{"compound": "Sn₃GeSi₂", "space_group": "Cm, no. 8", "system": "(010) slab, 6.4 Å film with H-terminated surfaces", "method": "PET-OMat-S (machine-learned potential)", "surface energy γ relative to the bulk crystal and gas-phase H₂ [J/m²]": 0.202}